DFT results

crystal & system & functional & remark & IR intensity per cell with the field normal to the surface [km/mol] \\
\hline
otherwise H-covered Si(001)-2×1 & band of the wag of SbH2 bonded to Ge (one mode per cell) at the reacting site after the step SbH3(g) → SbH2* + H* (at the two atoms of one dimer (bare Ge and bare Ge)), 2.4 nm² cell & PBEsol & not checked against measurements; the product may have lower forms & 13 \\